DFT results

compound & case & functional & remark & C_Q (e²qQ/h) of ⁷¹Ga [MHz] \\
\hline
InGaZnO$_4$ quenched into the amorphous state at 3 K ps⁻¹ & Ga atom (bonded to 4 O; 3.10 Å from the defect) at an O vacancy (charge +2; the missing O was bonded to 1 In, 1 Ga and 2 Zn; nearest metals Zn at 2.1 Å, Zn at 2.3 Å, In at 2.5 Å, Zn at 3.0 Å and Ga at 3.1 Å) & HSE06 on r2SCAN geometries & such values missed their lab check; a learned potential made the glass; includes a lasting rearrangement of the glass & -22.1 \\